Relaxed structures from a DFT study of interstitial H in amorphous In-Ga-Sn-Zn oxide (In:Ga:Sn:Zn = 2:1:1:2)

They can include metastable forms and reference structures, such as a clean host or a free molecule. Learned potentials proposed many of the starting structures, and made any amorphous part.

A periodic cell (Ga10In20O85Sn10Zn20), relaxed in r2SCAN:
145
Lattice="12.1197 0 0 0 12.1197 0 0 0 12.1197" pbc="T T T"
O 6.776 0.586 0.085
In 1.497 2.377 0.148
Ga 8.819 7.183 0.066
O 4.581 5.15 0.354
Zn 0.285 6.848 0.41
O 6.861 6.961 0.406
Zn 5.547 8.354 0.436
O 11.633 3.006 0.645
O 2.13 7.582 0.553
Zn 8.513 3.194 1.526
O 6.794 4.291 1.592
O 1.861 10.446 1.62
O 11.676 8.385 1.665
O 9.504 1.395 1.766
O 9.215 6.632 1.793
O 4.551 11.983 1.817
Zn 7.588 0.748 1.854
Ga 4.838 4.3 1.928
Zn 2.791 8.709 1.902
O 7.639 10.861 1.903
O 10.878 11.244 1.97
O 1.276 1.294 2.072
Ga 11.425 4.073 2.106
O 4.795 8.848 2.22
Ga 0.146 10.012 2.205
O 12.029 5.813 2.331
Zn 2.667 11.949 2.437
O 3.73 2.968 2.568
Zn 7.594 5.88 2.628
Zn 5.742 10.573 2.553
O 9.692 4.102 2.739
Ga 9.257 10.572 2.673
In 11.25 1.043 2.975
Sn 10.657 7.336 3.016
O 4.508 5.675 3.103
Zn 4.874 1.273 3.533
O 7.043 1.522 3.531
O 12.035 2.985 3.528
O 9.574 9.012 3.523
Sn 1.97 2.53 3.666
Zn 1.357 6.249 3.693
O 2.635 7.859 3.715
O 6.853 7.263 3.837
Sn 4.83 7.593 3.832
O 0.391 10.246 3.989
O 2.953 0.722 4.082
O 5.682 11.538 4.286
O 9.104 11.614 4.276
O 1.985 4.555 4.356
O 7.574 4.753 4.545
O 0.055 7.518 4.565
O 9.694 6.587 4.656
In 9.803 4.479 4.775
Zn 6.922 3.004 4.875
In 4.004 4.598 4.915
Zn 8.35 8.149 4.858
O 11.65 0.515 5.009
O 4.941 2.764 4.988
Sn 7.386 0.078 5.149
Sn 1.469 8.986 5.16
O 4.84 8.961 5.294
O 4.889 6.371 5.528
Ga 6.73 6.03 5.631
In 10.611 10.758 5.581
O 1.828 2.258 5.69
Zn 4.551 10.806 5.742
O 2.591 10.548 5.787
In 1.527 0.192 5.865
O 11.513 5.08 6.066
O 9.515 3.079 6.247
O 7.007 1.642 6.322
O 9.574 9.02 6.282
In 10.965 7.289 6.405
Zn 10.739 1.573 6.453
O 2.152 7.601 6.513
O 0.037 9.671 6.458
In 1.259 4.067 6.574
O 7.47 7.409 6.574
O 7.136 10.839 6.621
Zn 4.652 1.962 6.732
Zn 4.117 7.908 6.686
O 3.359 4.365 6.891
O 4.525 0.081 7.149
O 9.779 12.104 7.08
O 6.483 4.924 7.187
O 12.02 2.653 7.631
In 8.047 9.219 7.679
In 10.521 4.212 7.811
O 0.568 11.941 7.82
Zn 7.334 2.771 7.95
O 9.806 6.293 7.958
Ga 1.622 7.093 8.216
O 11.989 7.863 8.247
O 5.262 2.903 8.333
Sn 4.68 4.938 8.325
O 1.021 5.285 8.294
O 4.122 6.935 8.299
Ga 0.251 9.998 8.264
In 6.3 11.764 8.395
In 7.785 6.044 8.497
O 5.024 9.943 8.578
O 8.603 3.99 8.879
O 1.971 9.711 8.896
In 3.365 11.319 8.889
O 2.597 1.151 8.986
O 7.8 1.142 9.077
Sn 9.511 11.986 9.082
Sn 0.581 1.38 9.159
O 10.749 10.27 9.159
O 7.522 7.987 9.267
O 7.942 10.658 9.325
Zn 10.929 6.816 9.521
In 5.448 8.12 9.494
O 10.678 1.431 9.637
O 6.013 5.804 9.76
O 3.452 4.497 9.882
O 11.053 4.72 9.903
O 5.086 0.421 9.994
O 1.756 7.053 10.038
In 4.075 2.438 10.075
Ga 0.866 4.708 10.066
O 1.197 2.942 10.252
Ga 9.435 4.127 10.559
Zn 7.271 1.874 10.812
In 2.296 8.902 10.885
O 6.025 3.267 11.022
O 4.249 7.891 11.144
O 8.465 5.546 11.206
In 10.646 9.535 11.165
O 3.136 10.917 11.152
O 9.585 11.637 11.241
O 0.418 0.715 11.35
O 10.717 7.311 11.345
In 3.091 6.042 11.401
O 0.474 9.771 11.505
Sn 6.441 5.117 11.641
O 8.929 2.784 11.679
In 7.708 10.739 11.668
In 10.515 1.313 11.894
O 3.458 1.626 11.923
O 1.228 5.088 11.853
O 5.755 10.18 11.869
Zn 1.413 11.378 11.942
Sn 4.733 12.009 11.923
O 8.856 9.046 12.069
